Q: What does WC give for the (110) surface of triclinic CuV₂O₆ in P1̄, No. 2 (9.6-Å-thick slab)?
A: The magnetic moment is 0.11 μ_B/atom.

Q: What does EV93 give for the (100) surface of tetragonal CsCuF₃ in P4/mbm, No. 127 (12.9-Å-thick slab)?
A: The magnetic moment is 0.12 μ_B/atom.

Task: estimate the r²SCAN result for the (100) surface of tetragonal Fe₄Pt₄Ni in I4/mmm, No. 139 (8.1-Å-thick slab).
Answer: magnetic moment 1.70 μ_B/atom

Q: What does DFT-LDA give for the (110) surface of tetragonal MnCu₃Al₄ in P4/mmm, No. 123 (10.3-Å-thick slab)?
A: The magnetic moment is 0.37 μ_B/atom.